DFT results

ordered Ba₀.₅Sr₀.₅MgZn₂Ge₂ (C2/m) was studied in DFT (LDA) (remark: doubtful: it includes the strain energy of another functional's geometry), where its formation energy from the elements equals -0.35 eV per atom.